Calculations on an O atom (bonded to 1 In and 3 Zn; 2.92 Å from the defect) at an O vacancy (charge 0; the missing O was bonded to 2 Ga and 1 Zn; nearest metals Ga at 1.6 Å, Zn at 1.6 Å, Ga at 1.7 Å, Zn at 3.1 Å and In at 3.3 Å) in non-crystalline InGaZnO4 with DFT-r2SCAN (remark: such values missed their lab check; a learned potential made the glass) yield a C_Q (e²qQ/h) of ¹⁷O of -1.87 MHz and an asymmetry ηQ of the quadrupole coupling tensor of 0.66.